Simulation summary

Q: What does r2SCAN meta-GGA give for MoNbHf4N6 (Amm2)?
A: The formation energy is -1.53 eV per atom.

Task: estimate the r2SCAN meta-GGA result for an Al substitutional on Mg (Al(Mg)) (site 2 of 3) in Sn3GaMg4Ba2 (C222) (1 in 12).
Answer: density of states within about 0.4 eV of the Fermi level 0.290 states/eV per atom